DFT results

2H-WSe2, selenium-site oxygen next to selenium-site oxygen, 2H polytype, at the measured lattice, charge 0, atom: W with 2 O at 2.07 Å and 4 Se at 2.53 to 2.54 Å, 2.1 Å from the defect by PBEsol ΔSCF on r2SCAN geometries (remark: such values missed their lab check, which had only other elements) → W 4f XPS chemical shift relative to the defect-free host 0.53 eV
2H-WS2, sulfur-site chlorine next to a sulfur-site vacancy, 2H polytype, at the measured lattice, charge -1, atom: W with 4 S at 2.37 to 2.39 Å and 1 Cl at 2.43 Å, 2.4 Å from the defect by HSE06 ΔSCF on r2SCAN geometries (remark: such values missed their lab check, which had only other elements) → W 4f XPS chemical shift relative to the defect-free host -1.19 eV